Computed values

With r²SCAN, we obtain for Rh at the bcc Mo Σ17 (530)[001] symmetric tilt grain boundary (substituted for Mo where the boundary is most open, one solute atom per 0.87 nm² of grain boundary) (remark: this method missed its lab check) an E_seg relative to a substitutional site in bulk Mo (negative if bound) of -0.71 eV.